Computed values

With r2SCAN+rVV10, we obtain for a 6-atom Mg cluster on bare Ge(100), with buckled dimers (p(2×2)) (lowest flat-lying form) (remark: an atom lies within the surface; the flat form isn't level) a shortest Mg-Mg distance within the cluster of 2.94 Å, a shortest distance to a surface Ge atom of 2.65 Å, a net Hirshfeld spin moment on the cluster of 0.0 μB and an adhesion energy against the free cluster frozen in this shape (positive if bound) of 10.04 eV.
Calculations on adsorbed Mg cluster of size n = 6 on Rh(111) (most stable 3D or vertical isomer) with PBEsol yield a shortest Mg-Mg distance within the cluster of 2.97 Å, a shortest distance to a surface Rh atom of 2.55 Å, a net Bader charge on the cluster of 4.96 e, a net Hirshfeld spin moment on the cluster of 0.0 μB and an adhesion energy against the free cluster frozen in this shape (positive if bound) of 12.02 eV.
Calculations on a 6-atom Mg cluster on bare RuO2(110) (lowest heaped or upright form) with PBEsol (remark: the slab's magnetism may be an artefact) yield a shortest Mg-Mg distance within the cluster of 2.95 Å, a shortest distance to a surface O atom of 1.88 Å, a net Bader charge on the cluster of 6.44 e, a net Hirshfeld spin moment on the cluster of 0.6 μB and an adhesion energy against the free cluster frozen in this shape (positive if bound) of 13.48 eV.